DFT results

crystal & space group & case & functional & remark & result \\
\hline
HgAsP & P3m1 & - & r²SCAN+rVV10 & without LO-TO splitting & highest Γ-point phonon frequency 429 1/cm \\
TbIr3B2 & P6/mmm & - & HSE06 & - & intrinsic conductivity per unit relaxation time (σ/τ) at room temperature 370 ×10¹⁸ per Ω m s; intrinsic conductivity per unit relaxation time (σ/τ) at T = 600 K 370 ×10¹⁸ per Ω m s; intrinsic conductivity per unit relaxation time (σ/τ) at T = 900 K 380 ×10¹⁸ per Ω m s \\
K2PdP2 & Cmcm & electrons & HSE06 with spin–orbit coupling & - & thermoelectric power at 600 K and a carrier density of 1e+18 cm⁻³ -781 μV K⁻¹; thermoelectric power at 600 K and a carrier density of 1e+19 cm⁻³ -583 μV K⁻¹; thermoelectric power at 600 K and a carrier density of 1e+20 cm⁻³ -385 μV K⁻¹; thermoelectric power at 600 K and a carrier density of 1e+21 cm⁻³ -191 μV K⁻¹ \\
PuH2CP2O6 & C2/m & - & r²SCAN & - & mean Pu on-site force constant 307 N/m; mean H on-site force constant 217 N/m; mean C on-site force constant 695 N/m; mean P on-site force constant 910 N/m; mean O on-site force constant 323 N/m \\